formula, space group, theory, mean electron effective mass [m_e]
K3NaO(NO2)2, Immm, r2SCAN, 6.50
C11H18N4O5SZn, P-1, r2SCAN+rVV10, 3.10